| Formula | Symmetry | Theory | Mean Bader basin volume V_Bader of Hf [Å3] | Mean Bader basin volume V_Bader of Co [Å3] | Mean Bader basin volume V_Bader of Sn [Å3] |
|---|---|---|---|---|---|
| HfCo₄Sn₆ | I4̄2m, tetragonal | r²SCAN | 16.7 | 14.2 | 21.3 |